Calculated properties

Calculations on an O atom (bonded to 4 In; 3.28 Å from the defect) at an O vacancy holding one H (charge +1; as H on metal; the missing O was bonded to 3 In; nearest metals In at 2.3 Å, In at 2.7 Å, In at 2.8 Å, In at 2.8 Å and In at 3.6 Å) in In$_2$O$_3$ in the amorphous state with r²SCAN (remark: such values missed their lab check; a learned potential made the glass) yield a C_Q (e²qQ/h) of ¹⁷O of -2.19 MHz and a η (EFG) of 0.31.
With r²SCAN, we obtain for wurtzite AlN with B on 16.7% of the cation sites and Gd on 16.7% of the cation sites (stress-free, one quasi-random Al32B8Gd8N48 cell) a low-frequency dielectric constant for E ⊥ c, clamped cell of 11.01 and a static dielectric constant along c at fixed strain of 13.62.
Calculations on Cu(acac) adsorbed on Cu(111) (acac: acetylacetonate) with rev-vdW-DF2 (remark: this method missed its lab check) yield a formation energy referenced to solid Cu and gas-phase CH$_4$, H$_2$O and H$_2$ of 5.26 eV.
With HSE06 ΔSCF on r2SCAN geometries, we obtain for an O atom (neighbours Ga at 1.86 Å (which has 4 O), Zn at 1.93 Å (4 O), In at 2.28 Å (5 O), In at 2.63 Å (4 O); 2.73 Å from the defect) at an O vacancy (charge 0; the missing O was bonded to 2 In and 2 Zn; nearest metals In at 1.8 Å, In at 2.2 Å, Zn at 2.4 Å, Zn at 3.0 Å and Zn at 3.4 Å) in In-Ga-Zn oxide (amorphous, 1:1:4 metal atomic ratio) (remark: not checked against measurements; a learned potential made the glass; it may ionize in a larger cell) an O 1s chemical shift in binding energy, referenced to the average of all O sites in the defect-free film of 0.27 eV.
Calculations on the reaction NH2(surface) + 1/2 F2(g) → F(surface) + 1/2 N2(g) + H2(g) on AlN(0001) surface with 3/4 ML NH$_2$ and 1/4 ML NH$_3$ atop Al, after substitution of F for 3.0 NH$_2$ per nm² (simulation cell with a 1.00 nm² cross-section parallel to the surface) with HSE06//r2SCAN+rVV10 (remark: not checked against measurements; the polar slab has an unscreened field) yield a mean energy change of the reaction on going from zero to this coverage of -3.48 eV.
Calculations on an O atom (bonded to 1 In, 1 Ga and 1 Zn; to 1 In, 1 Ga and 2 Zn without the defect; 3.46 Å from the defect) at interstitial H (charge -1; as a hydroxyl; nearest metals Zn at 2.4 Å, Zn at 2.5 Å, Zn at 2.7 Å, In at 3.2 Å and Ga at 3.3 Å) in low-density amorphous InGaZnO$_4$ (5.53 g/cm³) with r²SCAN (remark: such values missed their lab check; a learned potential made the glass; it may ionize in a larger cell; metals trap two of the electrons, and in HSE06 such forms are almost never as stable as charge +1; includes a lasting rearrangement of the glass) yield a C_Q (e²qQ/h) of ¹⁷O of -5.15 MHz and a η (EFG) of 0.64.
Calculations on cation-anion co-doped bulk AlN in the graphite-like hexagonal phase (sheets held planar, Ca replacing 4.17% of cations and O replacing 4.17% of anions) (0 GPa, Al$_{46}$Ca$_2$N$_{46}$O$_2$ quasirandom supercell, single configuration) with r2SCAN+rVV10 yield an effective coordination number of Al of 4.6, a mean bond length around Al of 1.944 angstrom, an effective coordination number of Ca of 5.0, a mean bond length around Ca of 2.195 angstrom, an effective coordination number of N of 4.6 and a mean bond length around N of 1.950 angstrom.
Calculations on the reaction SiFClI(g) → SiFI(g) + Cl(g) with B2GP-PLYP-D3(BJ)//ωB97X-D3(BJ) (remark: not checked against measurements) yield a BDE(0 K) of 2.85 eV.
Calculations on an O atom (bonded to 4 Ga; 3.31 Å from the defect) at interstitial H (charge -1; as a hydroxyl; nearest metals Ga at 2.3 Å, Ga at 2.4 Å, Ga at 2.4 Å, Ga at 2.9 Å and Ga at 3.0 Å) in amorphous gallium zinc oxide with an atomic Ga:Zn ratio of 5:1 with r²SCAN (remark: such values missed their lab check; a learned potential made the glass; metals trap two of the electrons, and in HSE06 such forms are almost never as stable as charge +1; the sign means little, as η is near 1) yield a C_Q (e²qQ/h) of ¹⁷O of 2.83 MHz and a η (EFG) of 0.97.
With r2SCAN-D4//ωB97X-D3(BJ), we obtain for the gas-phase dissociative electron attachment e⁻ + GaCl2(OSiMe3) → GaCl2 + OSiMe3⁻ (remark: not checked against measurements) a minimum energy thermochemically required for the reaction at 0 K of 1.44 eV.
With r2SCAN on r2SCAN+rVV10 geometries, we obtain for the 180° (11$\bar{2}$0) wall in R3c-structured LiNb$_{0.636}$Ta$_{0.364}$O$_3$ (the Y wall, one random arrangement of 220 sites) (remark: not checked against measurements) a wall energy of 136 mJ/m² and a mean DW migration barrier, planar wall, per step of 30 mJ/m².
Calculations on the reaction Ir(EtCp)(chd)* → Ir(cyclo[CH2CHCHCHCHCH])(EtCp)* + H* on Ir(111) precovered with 7.4 O per nm² (1.61 nm² cell, chd: 1,3-cyclohexadiene) with optB88-vdW//rev-vdW-DF2 (remark: the same calculation in rev-vdW-DF2 missed its lab check on clean surfaces' barriers; any barrier to entering the layer is left out) yield an E$_{TS}$ − E(gas-phase reactant) of -0.88 eV.
Calculations on the gas-phase ligand exchange CoCp(CO)2 + AlH3 → CoH(CO)2 + AlH2Cp with PW6B95-D3(BJ) on a saddle from the learned potential OrbMol-v2 (remark: not checked against measurements; DFT didn't confirm this saddle) yield an electronic energy of the transition structure in step 1 of the 2-step singlet mechanism referenced to the isolated reactants of 17.8 kJ mol⁻¹.
Calculations on V-doped 2H-MoS$_2$ (P63/mmc) with 2% of Mo sites substituted (3.7×10²⁰ cm⁻³) (layered bulk, neutral dopants in a periodic supercell, undoped r2SCAN+rVV10 lattice parameters, without SOC) with LAK on r2SCAN+rVV10 geometries (remark: not checked against measurements) yield an ε$_v$ − ε$_F$ of 0.221 eV and a distance of the Fermi level below the bottom of the conduction band of 1.269 eV.
Calculations on the gas-phase reaction Sc(Me-amd)Cp2 → Sc(Me-amd)Cp + Cp (Me-amd: N,N'-dimethylacetamidinate) with a collision-limit estimate on CCSD(T)//PBE0-D3(BJ) with Lindemann falloff (remark: not checked against measurements) yield a log10 of the upper limit to the rate constant in s⁻¹ at 300 °C in 100 Pa of N$_2$ of -17.2.
With harmonic transition-state theory on optB88-vdW//rev-vdW-DF2, we obtain for the dissociation of adsorbed MoO$_2$Br$_2$ into adsorbed MoO$_2$Br and Br on Br-precovered Mo(110) (3.6 Br atoms per nm²) (1.12 nm² of surface per periodic cell) (remark: the same calculation in rev-vdW-DF2 missed its lab check on clean surfaces' barriers; the layer rearranges into a higher form than its reference, and a lower one may exist; it may split as it lands; the saddle has no imaginary mode on a rigid slab; may be too fast, as any rise to the separated fragments isn't counted) a log10 of the forward rate constant in s⁻¹ at 200 °C of 9.6, a log10 of the forward rate constant in s⁻¹ at 300 °C of 10.1 and a log10 of the forward rate constant in s⁻¹ at 400 °C of 10.5.